r2SCAN+D4 gives PtAu₄H in P-3m1 a density of 18.38 g/cc and a DOS(EF) of 0.254 per eV per atom.
r2SCAN predicts that SnTa2O6 in C2/c has a density of 8.20 g/cc, a decomposition energy ΔEd (compound minus competing phases) of -28 meV atom⁻¹ and a cohesive energy of the solid of 6.77 eV/atom.
r2SCAN gives Co₂Ni₂Pt in I4/mmm a formation energy per atom of 0.0 eV/atom.
PBE0, of the electrons alone, at long wavelengths predicts that Lu₂O₃ in C2/m has a birefringence δ of 0.087 and an optical index n of 1.909. As measured, Lu2O3 (Ia-3) has a refractive index of 1.9349 (at 589 nm).
r2SCAN+U predicts that PbMnO₃ in P6₃/mmc has a density of 8.57 g/cc and a decomposition energy ΔEd (compound minus competing phases) of 88 meV atom⁻¹.
r2SCAN gives BaPbHf2(BO3)4 in R-3 a B0 of 108 GPa.
r2SCAN gives KMgPO₄ in Pna2₁ a formation energy per atom of -2.7 eV/atom.
r2SCAN predicts that AuHgCd₂ in I4/mmm has an atomic volume of 21 Å3/atom.